{"formula": "ordered Sn0.5Si2Ge1.5C", "sg": "Cm", "xc": "optB88-vdW", "calculated band gap [eV]": 0.00}